SevenNet-l3i5 (machine-learned potential) gives In$_4$S$_3$Se$_2$Te (space group Cm, monoclinic) (remark: doubtful: it includes the strain energy of another functional's geometry) an E$_{form}$ of -0.45 eV/atom.
MACE-MPA-0 (machine-learned potential) predicts that wolframite indium niobate (+0.8% strain applied along the [100] axis) has a strain energy per atom of 0.341 meV per atom and a uniaxial normal stress (compression negative) of 1.086 GPa.
DFT (PBEsol) gives Hf3CrN4 (space group R-3m) a cell volume per atom of 10.6 Å³/atom.
rSCAN predicts that CuGaF$_4$ (space group P-43m, cubic) (P = 4 GPa) has a density of states N(E) averaged over approximately E$_F$ ± 0.2 eV of 1.212 states/eV per atom.
PET-OMat-S (machine-learned potential) gives SrMgLiSi2 (space group P42/mmc) a single-crystal elastic constant C44 of 46.50 GPa, a Poisson's ratio ν$_H$ in the Hill approximation of 0.180, a polycrystalline longitudinal sound velocity of 5.944 km s⁻¹, a polycrystalline shear wave velocity of 3.713 km s⁻¹ and a Debye temperature from elastic constants of 436.5 K.
DFT (PBEsol) gives Ga$_4$Al$_2$PSb$_5$ (space group P3m1, trigonal) an E$_{form}$ of -0.13 eV/atom.
SevenNet-0 (machine-learned potential) predicts that In3AlP2Sb2 (space group Cm) has a VRH shear modulus G of 16.37 GPa, a Hill Young's modulus E$_H$ of 43.95 GPa, a Poisson's ratio ν$_H$ in the Hill approximation of 0.342, a theoretical Vickers hardness (H$_v$, empirical model) of 2.473 GPa, a polycrystalline longitudinal sound velocity of 3.785 km s⁻¹ and a polycrystalline shear wave velocity of 1.855 km s⁻¹.
DFT (PBEsol) predicts that Ba$_5$Mg (space group P4/mmm, tetragonal) has a density of states N(E) averaged over approximately E$_F$ ± 0.2 eV of 1.682 states/eV per atom, a VRH shear modulus G of 6.25 GPa, a Hill Young's modulus E$_H$ of 15.37 GPa, a total-energy difference E − E_C2/m of -3.67 meV per atom, a Poisson's ratio ν$_H$ in the Hill approximation of 0.230 and a polycrystalline longitudinal sound velocity of 2.174 km s⁻¹.
r2SCAN+D3(BJ) gives AgAuGa$_2$O$_4$ (space group C2, monoclinic) a hole effective mass (harmonic mean over directions) of 1.002 mₑ.
hybrid DFT (HSE06) predicts that Cr3Zn3O8 (space group R-3m) (spins parallel) has a computed band gap of 0.00 eV.
DFT (r2SCAN) gives Cu$_2$Fe$_2$TeO$_6$ (space group C2/m, monoclinic) a density of states N(E) averaged over approximately E$_F$ ± 0.4 eV of 0.280 states/eV per atom, an electron spin polarization in an energy window around E$_F$ of 27.18 % and a maximum atom-resolved spin moment of 3.724 μB.
DFT (PBEsol) predicts that Be$_4$Mg$_2$SeTe$_5$ (space group Cm, monoclinic) (P = 2 GPa) has a cell volume per atom of 23.7 Å³/atom.
SCAN gives TlInF2 (space group Amm2) (remark: doubtful: it includes the strain energy of another functional's geometry) an E$_{form}$ of -1.78 eV/atom.
DFT (r2SCAN) predicts that ZnAsP (space group R3m, rhombohedral) has a cell volume per atom of 17.6 Å³/atom.
hybrid DFT (HSE06) predicts that LaScGeN$_2$O$_2$ (space group P3m1, trigonal) has a cell volume per atom of 15.8 Å³/atom.
DFT (PBEsol) predicts that CaSn2Bi2 (space group R-3m) (-1% biaxial strain in the (10-10) plane) has a cell volume per atom of 31.1 Å³/atom.